{"formula": "MgTi2C", "sg": "R-3m", "case": "(11-20) surface, 9.2 Å film", "xc": "r²SCAN", "avg. NN distance r_NN [angstrom]": 2.296, "extent of the slab's atomic coordinates along the surface normal [angstrom]": 7.643, "shortest interatomic distance [angstrom]": 1.960}
{"formula": "Ba2MgBi2", "sg": "Ibam", "xc": "PBEsol", "electron effective mass m* [m0]": 0.31}